First-principles data

compound, system, functional, remark, "infrared intensity (per cell, field normal to the surface) [km/mol]"
otherwise Cl-covered Si(001)-2×1, "band of the Si-Si stretch of SiH bonded to two Cl and Si (mixed with the motion of the slab's own bonds; symmetric Si-Cl stretch of Cl bonded to Si; one mode per cell) at the reacting site after the step SiHCl3(g) → SiHCl2* + Cl* (at the two atoms of one dimer (bare Si and bare Si)), 2.4 nm² cell", PBEsol, "not checked against measurements; the product may have lower forms; less sure, as it couples to atoms that were held", 1.7
hydroxylated α-Al₂O₃(0001) (15.3 bridging OH/nm²), "band of the rock of CH3 bonded to C (mixed with the twist of CH2 bonded to C and Zn; wag of CH2 bonded to C and Zn; the lower in wavenumber of 2 such; 2 modes per cell) at the reacting site after the step O-SiMe3* + ZnEt2 → O-ZnEt* + SiMe3Et (earlier: SiMe3(NMe2) binds at O-H and loses NMe2 as HNMe2), cell area 1.4 nm²", PBEsol, not checked against measurements; another conformer than in r2SCAN+rVV10; the product may have lower forms, 1.4
"bare α-quartz SiO2(0001), closed by siloxane bridges", "band of the N-C stretch of CH2 bonded to C and N (mixed with the N-C stretch of CH3 bonded to N; the highest in wavenumber of 3 such; 3 modes per cell) at the reacting site after the step Hf(NEtMe)4 → Hf(NEtMe)3* + NEtMe*, 1.4 nm² cell", r2SCAN+rVV10, not checked against measurements; the product may have lower forms, 22
β-Si₃N₄(0001) with 6.0 NH₂/nm² and 6.0 NH/nm², "band of the rock of CH2 bonded to C and N (mixed with the rock of CH3 bonded to C; the lower in wavenumber of 2 such; one mode per cell) at the reacting site before the step N-Hf(NH2)(NEtMe)2* + NH3 → N-Hf(NH2)2(NEtMe)* + HNEtMe (earlier: Hf(NEtMe)4 binds at N-H and loses NEtMe as HNEtMe, then NH3 replaces the grafted group's NEtMe with NH2, releasing HNEtMe), cell area 1.5 nm²", r2SCAN+rVV10, not checked against measurements, 0.4